First-principles data

formula & symmetry & method & remark & energy of mixing from Ca3SiO and Ca3SnO in the Imma structure [meV/atom] \\
\hline
Ca6SnSiO2 & Fm-3m & M06-SX & doubtful: it includes the strain energy of another functional's geometry & 8.470 \\